Crystal, Symmetry, System, Functional, Remark, Result
RuZrPbSnO6, No. 160, superlattice with 2/2 periodicity, DFT-LDA, -, DOS within ~0.4 eV of E_F 0.374 states/eV per atom; spin polarisation in the vicinity of the Fermi level -45.19 %; maximum atom-resolved spin moment 1.324 Bohr magnetons
inverse perovskite InTi3C, -, -, DFT (r2SCAN), doubtful: it includes the strain energy of another functional's geometry, enthalpy of formation -0.67 eV atom⁻¹
Ni4Si3Ge, No. 6, -, GFN1-xTB (tight binding), doubtful: it relaxed to a cell whose proportions differ from the given one's by over 8%, compression modulus 91 GPa
KLaHf2O6, Pmm2, -, DFT (PBE), -, calculated E_g 3.60 eV
TiZrN2, No. 164, superlattice with 2/2 periodicity, PET-OMat-S (machine-learned potential), -, V/N 10.9 Å^3/atom
RuMo2TiN2, No. 44, -, LAK, doubtful: it includes the strain energy of another functional's geometry, enthalpy of formation -0.48 eV atom⁻¹
Zr2Ti2SiGe, No. 38, superlattice with 1/1 periodicity, DFT (r2SCAN), -, DOS within ~0.4 eV of E_F 1.073 states/eV per atom
BiNb3TaAsP2, No. 25, superlattice with 1/1 periodicity, rSCAN, -, DOS within ~0.4 eV of E_F 0.344 states/eV per atom